oxygen vacancy with incorporated hydrogen near the interface between amorphous ZrO2 and the amorphous Al2O3 beneath it, 1.9 angstroms inside the Al2O3 (amorphous) from interface 1 | HISS (remark: one site in one model; a metastable level in HSE06; the passivant doesn't stay bonded at the defect; the same calculation in HSE06 missed its lab check) | +2/+1 CTL referenced to the VBM of amorphous ZrO2: 2.30 eV